crystal, case, theory, remark, result
gas-phase ligand-exchange reaction HfI₄ + SiH₂Cl₂ → HfClI₃ + SiH₂ClI, -, ωB97X-D3(BJ), -, "bond length r(Hf–I) (reactant 1, reacting bond) 2.64 Å; Mayer bond order of the reacting Hf-I bond in the first reactant 1.26; Hirshfeld charge of Hf in the first reactant 0.39 e; length of the silicon–chlorine bond that reacts in the second reactant 2.04 Å; Si–Cl Mayer bond order in the second reactant (reacting bond) 1.18; Hirshfeld charge on Si in the second reactant 0.35 e"
TS for the gas-phase reaction of HfI₄ with SiH(NH₂)₃ to give HfHI₃ and SiI(NH₂)₃, singlet path; second reactant: a molecular model of a hydride on nitride; surface modeled: silicon nitride, ωB97X-D3(BJ), "another of the model's groups binds in the highest saddle, which may lie too low", interatomic distance R(Hf-I) of the cleaving bond 3.01 Å; MBO of the breaking Hf–I bond 0.42; interatomic distance R(Si-H) of the cleaving bond 2.12 Å; MBO of the breaking Si–H bond 0.18; distance between the Hf and H atoms of the bond being made 1.87 Å; Mayer bond order of the forming Hf-H bond 0.75
gas-phase reaction HfI4 + Si(NH2)3 → HfI3 + SiI(NH2)3, "second reactant: a molecular model of a K centre, which is a threefold Si with an unpaired electron; surface modeled: silicon nitride", ωB97X-D3(BJ), -, "bond length r(Hf–I) (reactant 1, reacting bond) 2.64 Å; Mayer bond order of the reacting Hf-I bond in the first reactant 1.26; Hirshfeld charge of Hf in the first reactant 0.39 e"
gas-phase abstraction TS connecting the reactants HfI₄ + CH₃ to the products HfI₃ + CH₃I, doublet path, ωB97X-D3(BJ), -, interatomic distance R(Hf-I) of the cleaving bond 2.66 Å; MBO of the breaking Hf–I bond 1.13; distance between the C and I atoms of the bond being made 2.31 Å; Mayer bond order of the forming C-I bond 0.70